Computed values

compound & symmetry & functional & E_f [eV per atom] \\
\hline
trigonal Zn2InSb2 & P-3m1 & DFT (PBEsol) & 0.02 \\